Calculated properties

## Ir<sub>2</sub>O<sub>6</sub>Sc in P2<sub>1</sub>/m, #11
r2SCAN meta-GGA results
remark: the magnetic order is undecided
magnetic moment: 0.00 μB/atom